Relaxed structures from a DFT study of C on O's site next to interstitial H in HfZrO4 (Pc)

They can include metastable forms and reference structures, such as a clean host or a free molecule. Learned potentials proposed many of the starting structures, and made any amorphous part.

A periodic cell (CHHf24O95Zr24, net moment 1 μB), relaxed in HSE06:
145
Lattice="-5.2731 -10.1022 5.0861 -5.25 5.0511 -10.1482 5.2808 -5.0511 -10.1641" pbc="T T T"
Zr -0.136 -1.185 -17.762
O -1.391 -4.871 -16.491
O -1.39 0.183 -16.49
O -0.7 -2.194 -15.954
Hf -2.426 -6.236 -15.22
Hf 0.195 -3.871 -15.226
Hf -2.43 -1.181 -15.224
O -3.809 -5.23 -13.957
O -1.177 -4.87 -13.961
O -3.789 -0.171 -13.956
O -1.173 0.179 -13.958
O -4.552 -7.921 -13.418
O -1.919 -7.217 -13.4
O -4.521 -2.868 -13.432
O 0.726 -2.861 -13.429
O -1.903 -2.181 -13.417
Zr -2.804 -8.911 -12.685
Zr -5.405 -6.232 -12.673
Zr -0.145 -6.232 -12.682
Zr -2.764 -3.866 -12.683
Zr 2.492 -3.866 -12.69
Zr -0.136 -1.176 -12.679
Zr -2.766 1.189 -12.679
O -4.046 -10.279 -11.399
O -1.433 -9.928 -11.398
O -4.03 -5.232 -11.404
O 1.237 -5.231 -11.419
O -1.396 -4.867 -11.414
O 3.875 -4.867 -11.424
O -4.027 -0.181 -11.409
O -1.397 0.188 -11.412
O -3.345 -7.903 -10.859
O -5.973 -7.243 -10.867
O -0.708 -7.247 -10.871
O -3.341 -2.855 -10.878
O 1.928 -2.859 -10.878
O -5.972 -2.195 -10.874
O -0.707 -2.19 -10.877
O -3.355 2.199 -10.878
Hf 0.188 -8.937 -10.16
Hf 2.829 -6.217 -10.153
Hf 0.19 -3.867 -10.153
Hf -2.441 -1.173 -10.152
Hf -2.467 -11.283 -10.116
Hf -5.078 -8.919 -10.133
Hf -2.442 -6.224 -10.14
Hf -5.075 -3.873 -10.142
Hf -5.079 1.174 -10.143
O -3.824 -10.269 -8.864
O -1.19 -9.917 -8.879
O -3.817 -5.225 -8.865
O 1.446 -5.227 -8.892
O -6.446 -4.873 -8.872
O -1.182 -4.872 -8.898
O 4.066 -4.869 -8.893
O -3.83 -0.189 -8.883
O -6.46 0.173 -8.878
O -1.199 0.169 -8.889
O 0.722 -7.925 -8.361
O 3.346 -7.231 -8.357
O -1.934 -12.268 -8.311
O -4.55 -7.914 -8.324
O -7.174 -7.228 -8.327
O -1.917 -7.217 -8.324
O -4.555 -2.869 -8.343
O 0.711 -2.875 -8.341
O -7.188 -2.18 -8.335
O -1.918 -2.181 -8.348
O -4.573 2.167 -8.338
Zr -0.148 -11.286 -7.612
Zr -2.778 -8.909 -7.592
Zr 2.489 -8.921 -7.617
Zr -5.407 -6.231 -7.583
Zr -0.116 -6.226 -7.645
Zr -8.036 -3.858 -7.591
Zr 2.492 -3.863 -7.611
Zr -2.783 -3.849 -7.602
Zr -5.422 -1.194 -7.592
Zr -0.144 -1.183 -7.61
Zr -2.804 1.161 -7.607
O -1.364 -4.846 -6.365
O -4.037 -10.277 -6.321
O 1.232 -10.293 -6.343
O -1.399 -9.913 -6.331
O -9.301 -5.231 -6.321
O -4.005 -5.245 -6.3
O 1.24 -5.24 -6.343
O -6.66 -4.873 -6.328
O -4.044 -0.178 -6.335
O -1.408 0.186 -6.344
O -0.711 -12.292 -5.798
O -3.334 -7.907 -5.773
O 1.928 -7.917 -5.807
O -5.987 -7.24 -5.772
O -0.675 -7.249 -5.831
O -8.612 -2.866 -5.776
O 1.932 -2.858 -5.801
O -3.359 -2.841 -5.813
O -5.985 -2.198 -5.781
O -0.713 -2.19 -5.802
O -3.355 2.195 -5.801
Hf 0.174 -13.974 -5.073
Hf -2.445 -11.279 -5.071
Hf 0.198 -8.944 -5.071
Hf -7.74 -6.211 -5.075
Hf -2.342 -6.231 -5.145
Hf 0.206 -3.866 -5.079
Hf -2.451 -1.167 -5.086
Hf -5.08 -8.913 -5.04
Hf -5.073 -3.895 -5.015
O -3.825 -10.3 -3.8
O -1.186 -9.94 -3.807
O -9.138 -5.247 -3.791
O -1.143 -4.893 -3.816
O -6.573 -4.829 -3.79
O -3.823 -0.172 -3.806
O -1.19 0.194 -3.81
C -3.895 -5.338 -3.707
O -1.925 -12.285 -3.263
O -1.878 -7.289 -3.299
O -7.243 -7.246 -3.277
O -4.541 -2.852 -3.255
O 0.714 -2.857 -3.277
O -1.906 -2.15 -3.291
O -4.61 -7.994 -3.184
H -3.379 -6.192 -3.248
Zr -2.799 -8.932 -2.526
Zr -5.572 -6.253 -2.503
Zr -0.133 -6.247 -2.531
Zr -2.722 -3.787 -2.494
Zr -0.138 -1.167 -2.542
O -1.413 -9.921 -1.255
O -4.055 -5.232 -1.269
O -1.407 -4.877 -1.262
O -4.042 -10.302 -1.243
O -0.74 -2.209 -0.753
O -3.347 -7.916 -0.709
O -6.011 -7.246 -0.651
O -3.356 -2.846 -0.707
Hf -2.45 -11.276 0.016
Hf -5.082 -8.923 0.013
Hf -2.465 -6.226 0
O -3.827 -10.274 1.284
O -3.84 -5.233 1.268
O -4.566 -7.923 1.827

A periodic cell (CHHf24O95Zr24, charge -2, net moment 1 μB), relaxed in HSE06:
145
Lattice="-5.2731 -10.1022 5.0861 -5.25 5.0511 -10.1482 5.2808 -5.0511 -10.1641" pbc="T T T"
Zr -0.119 -1.184 -17.762
O -1.417 -4.859 -16.499
O -1.349 0.208 -16.485
O -0.713 -2.196 -15.966
Hf -2.442 -6.228 -15.243
Hf 0.202 -3.869 -15.241
Hf -2.407 -1.15 -15.23
O -3.817 -5.255 -13.978
O -1.182 -4.871 -13.988
O -3.764 -0.13 -13.956
O -1.144 0.178 -13.955
O -1.916 -7.232 -13.45
O -4.545 -7.929 -13.428
O 0.724 -2.855 -13.443
O -1.909 -2.169 -13.419
O -4.541 -2.955 -13.329
Zr -2.766 -8.917 -12.69
Zr -5.401 -6.239 -12.69
Zr -0.133 -6.237 -12.722
Zr -2.765 -3.86 -12.7
Zr 2.499 -3.881 -12.707
Zr -0.104 -1.161 -12.677
Zr -2.763 1.201 -12.658
O -1.377 -4.862 -11.452
O -4.02 -10.288 -11.394
O -1.401 -9.917 -11.413
O -4.029 -5.229 -11.445
O 1.233 -5.242 -11.442
O 3.856 -4.874 -11.413
O -4.024 -0.197 -11.427
O -1.4 0.182 -11.404
O -0.702 -7.256 -10.958
O -3.35 -7.895 -10.93
O 1.914 -2.864 -10.912
O -5.97 -2.193 -10.864
O -0.698 -2.188 -10.879
O -5.949 -7.233 -10.848
O -3.306 -2.885 -10.845
O -3.337 2.182 -10.848
Hf -2.447 -6.215 -10.216
Hf 2.819 -6.242 -10.157
Hf -5.078 -3.862 -10.166
Hf 0.193 -3.88 -10.169
Hf -5.08 1.154 -10.162
Hf -2.437 -11.259 -10.123
Hf -5.03 -8.913 -10.11
Hf 0.189 -8.913 -10.15
Hf -2.444 -1.184 -10.145
O -1.137 -9.937 -8.87
O -3.837 -5.253 -8.93
O 1.448 -5.207 -8.921
O -6.463 -4.86 -8.888
O -1.207 -4.872 -8.938
O 4.084 -4.88 -8.888
O -3.823 -0.174 -8.891
O -6.453 0.185 -8.877
O -1.2 0.175 -8.872
O -3.765 -10.242 -8.848
O -1.908 -7.264 -8.541
O -1.915 -12.304 -8.356
O 0.755 -7.894 -8.403
O -4.594 -2.853 -8.37
O 0.725 -2.863 -8.368
O -4.521 -7.908 -8.304
O -7.182 -7.233 -8.35
O 3.348 -7.221 -8.334
O -7.206 -2.169 -8.329
O -1.917 -2.169 -8.33
O -4.558 2.179 -8.337
Zr -0.156 -11.302 -7.592
Zr 2.464 -8.907 -7.623
Zr -5.404 -6.221 -7.615
Zr -0.2 -6.23 -7.618
Zr -8.052 -3.869 -7.612
Zr -2.786 -3.903 -7.644
Zr 2.493 -3.893 -7.62
Zr -5.418 -1.188 -7.609
Zr -0.161 -1.206 -7.59
Zr -2.785 1.188 -7.609
Zr -2.673 -8.808 -7.489
O 1.317 -5.287 -6.368
O -4.105 -5.188 -6.387
O -4.062 -10.264 -6.301
O 1.188 -10.246 -6.338
O -1.468 -10.084 -6.341
O -9.309 -5.241 -6.322
O -6.702 -4.868 -6.333
C -1.342 -4.844 -6.328
O -4.053 -0.168 -6.347
O -1.42 0.197 -6.333
O -0.97 -7.65 -6.244
O -0.723 -12.344 -5.785
O 1.867 -7.878 -5.771
O -6.003 -7.248 -5.801
O 1.93 -2.858 -5.832
O -8.626 -2.848 -5.805
O -3.343 -2.843 -5.802
O -5.983 -2.192 -5.804
O -3.351 2.212 -5.8
O -3.395 -7.886 -5.725
O -0.66 -2.118 -5.713
Hf 0.181 -13.992 -5.076
Hf -2.482 -11.312 -5.051
Hf -5.104 -8.921 -5.05
Hf -7.716 -6.227 -5.065
Hf -5.071 -3.89 -5.092
Hf 0.224 -3.908 -5.087
Hf -2.436 -1.193 -5.066
Hf 0.177 -8.887 -5.046
Hf -2.29 -6.29 -4.999
H -0.327 -6.501 -4.543
O -3.847 -10.298 -3.784
O -1.215 -9.911 -3.811
O -3.837 -5.261 -3.837
O -9.089 -5.236 -3.785
O -6.462 -4.87 -3.806
O -3.835 -0.163 -3.826
O -1.199 0.2 -3.8
O -1.28 -4.68 -3.741
O -7.194 -7.229 -3.261
O -4.558 -2.872 -3.291
O -1.918 -12.291 -3.249
O -4.591 -7.95 -3.219
O 0.715 -2.859 -3.212
O -1.969 -2.11 -3.211
O -1.979 -7.222 -3.144
Zr -0.175 -6.216 -2.619
Zr -2.816 -8.947 -2.502
Zr -5.413 -6.232 -2.534
Zr -2.807 -3.866 -2.546
Zr -0.167 -1.193 -2.535
O -1.418 -9.934 -1.264
O -4.049 -5.228 -1.263
O -1.41 -4.868 -1.254
O -4.048 -10.279 -1.248
O -3.358 -7.92 -0.687
O -5.983 -7.236 -0.711
O -3.349 -2.859 -0.716
O -0.714 -2.191 -0.699
Hf -2.454 -11.286 0.008
Hf -5.104 -8.921 0.014
Hf -2.443 -6.23 -0.004
O -3.838 -10.287 1.273
O -3.818 -5.231 1.275
O -4.579 -7.937 1.824

A periodic cell (CHHf24O95Zr24, charge -3), relaxed in HSE06:
145
Lattice="-5.2731 -10.1022 5.0861 -5.25 5.0511 -10.1482 5.2808 -5.0511 -10.1641" pbc="T T T"
Zr -0.117 -1.158 -17.757
O -1.408 -4.818 -16.48
O -1.407 0.185 -16.497
O -0.694 -2.189 -15.959
Hf -2.422 -6.234 -15.223
Hf 0.185 -3.886 -15.24
Hf -2.424 -1.175 -15.232
O -3.819 -5.219 -13.977
O -3.803 -0.182 -13.968
O -1.157 0.118 -13.973
O -1.19 -4.845 -13.939
O -4.536 -7.913 -13.415
O -1.932 -7.213 -13.382
O -4.551 -2.873 -13.429
O 0.71 -2.877 -13.432
O -1.92 -2.194 -13.425
Zr -2.761 -8.94 -12.666
Zr -5.407 -6.231 -12.714
Zr -0.157 -6.247 -12.692
Zr -2.775 -3.872 -12.692
Zr 2.481 -3.877 -12.697
Zr -0.143 -1.196 -12.69
Zr -2.777 1.198 -12.689
O -4.048 -10.258 -11.387
O -4.037 -5.244 -11.431
O 1.215 -5.24 -11.421
O -1.41 -4.867 -11.402
O 3.823 -4.879 -11.425
O -4.046 -0.214 -11.407
O -1.415 0.161 -11.421
O -1.418 -9.918 -11.339
O -5.978 -7.256 -10.956
O -0.702 -7.241 -10.862
O -3.337 -2.855 -10.901
O 1.908 -2.858 -10.892
O -5.974 -2.214 -10.876
O -0.712 -2.203 -10.884
O -3.388 2.183 -10.934
O -3.334 -7.903 -10.843
Hf 2.827 -6.233 -10.152
Hf 0.185 -3.877 -10.161
Hf -2.459 -11.276 -10.115
Hf -5.086 -8.855 -10.071
Hf 0.178 -8.934 -10.136
Hf -2.455 -6.222 -10.135
Hf -5.071 -3.898 -10.143
Hf -2.457 -1.18 -10.15
Hf -5.07 1.167 -10.143
O -6.49 -4.875 -8.969
O -3.817 -10.28 -8.861
O -1.177 -9.929 -8.855
O -3.789 -5.165 -8.917
O 1.451 -5.225 -8.894
O -1.167 -4.876 -8.881
O 4.082 -4.869 -8.898
O -3.806 -0.157 -8.891
O -6.451 0.189 -8.854
O -1.18 0.163 -8.887
O -7.16 -7.378 -8.523
O 0.711 -2.874 -8.363
O -4.525 -2.848 -8.371
O -1.901 -2.188 -8.361
O -4.554 2.205 -8.355
O -1.951 -12.277 -8.316
O -4.547 -7.913 -8.31
O 0.714 -7.914 -8.341
O -1.909 -7.214 -8.331
O 3.346 -7.214 -8.338
O -7.166 -2.187 -8.314
Zr -0.133 -11.307 -7.609
Zr -2.817 -8.877 -7.598
Zr 2.493 -8.915 -7.619
Zr -0.131 -6.228 -7.612
Zr -8.043 -4.019 -7.61
Zr -2.769 -3.878 -7.622
Zr 2.496 -3.864 -7.624
Zr -5.436 -1.231 -7.554
Zr -0.142 -1.192 -7.613
Zr -2.783 1.197 -7.607
Zr -5.58 -6.105 -7.422
O 1.212 -10.255 -6.356
O -4.05 -10.294 -6.331
O -1.415 -9.91 -6.336
O -3.899 -5.266 -6.32
O -9.417 -5.216 -6.332
O 1.24 -5.242 -6.345
O -1.352 -4.84 -6.335
O -4.02 -0.141 -6.346
O -1.401 0.183 -6.344
C -6.676 -4.634 -6.158
O 1.889 -2.853 -5.859
O -3.326 -2.818 -5.855
O -0.745 -12.296 -5.812
O 1.914 -7.898 -5.806
O -6.02 -7.314 -5.76
O -0.709 -7.235 -5.809
O -8.679 -2.767 -5.789
O -0.706 -2.178 -5.793
O -3.362 2.209 -5.786
O -3.329 -7.935 -5.749
O -5.86 -2.006 -5.668
H -6.867 -3.763 -5.489
Hf 0.192 -13.953 -5.074
Hf -2.458 -11.269 -5.098
Hf -5.087 -8.94 -5.057
Hf 0.177 -8.926 -5.094
Hf -7.71 -6.211 -5.095
Hf -2.43 -6.218 -5.076
Hf 0.187 -3.876 -5.08
Hf -2.458 -1.161 -5.084
Hf -4.98 -3.908 -5.04
O -3.826 -10.298 -3.81
O -1.202 -9.924 -3.835
O -3.801 -5.256 -3.764
O -9.098 -5.207 -3.79
O -1.188 -4.884 -3.802
O -3.846 -0.187 -3.81
O -1.233 0.189 -3.81
O -6.439 -4.878 -3.638
O -1.931 -12.289 -3.304
O -4.566 -7.937 -3.258
O -1.919 -7.242 -3.263
O 0.673 -2.908 -3.265
O -1.946 -2.195 -3.283
O -7.186 -7.252 -3.22
O -4.536 -2.874 -3.181
Zr -2.793 -8.919 -2.544
Zr -5.436 -6.255 -2.483
Zr -0.158 -6.249 -2.525
Zr -2.786 -3.876 -2.487
Zr -0.172 -1.201 -2.549
O -4.041 -10.274 -1.288
O -1.411 -9.926 -1.309
O -4.062 -5.231 -1.228
O -1.42 -4.895 -1.237
O -3.363 -7.907 -0.736
O -6.008 -7.255 -0.685
O -3.35 -2.87 -0.679
O -0.754 -2.219 -0.731
Hf -2.449 -11.292 -0.023
Hf -5.085 -8.939 0.016
Hf -2.441 -6.268 0.062
O -3.924 -10.406 1.217
O -3.829 -5.226 1.283
O -4.616 -7.92 1.768
